First-principles data

Ag₄K₃Te₄ [#55] by r2SCAN+rVV10 => bulk modulus 24 GPa
Ge₇InZr₄ [#25] by DFT-r2SCAN => bulk modulus 107 GPa
GeC₆As₂H₁₈Cl₄ [#14] by r2SCAN+rVV10 => bulk modulus 12 GPa
HfTaSi [I4/mmm] by r2SCAN+rVV10 => bulk modulus 176 GPa
CuGa₂Sc₃ [#164] by r2SCAN+rVV10 => bulk modulus 92 GPa
AsFePd₅ [#123] by DFT-r2SCAN => bulk modulus 172 GPa
C₃Cr₂Ti₂ [#12] by DFT-r2SCAN => bulk modulus 197 GPa
NScZr₃ [#221] by DFT-r2SCAN => bulk modulus 128 GPa
Fe₈MnZr₃ [#160] by DFT-r2SCAN => bulk modulus 142 GPa
AlGaO₃ [#155] by r2SCAN+rVV10 => bulk modulus 250 GPa
InSr [#63] by DFT-r2SCAN => bulk modulus 29 GPa
Pd₇Rh [#225] by DFT-r2SCAN => bulk modulus 186 GPa
C₆F₂₆IrO₆Sb₄V [#1] by r2SCAN+rVV10 => bulk modulus 12 GPa
Ag₂SnSr₂ [#15] by DFT-r2SCAN => bulk modulus 44 GPa
Nb3Ni2Si [Fd-3m] by DFT-r2SCAN => bulk modulus 199 GPa
La₃OSi₂ [#2] by r2SCAN+rVV10 => bulk modulus 50 GPa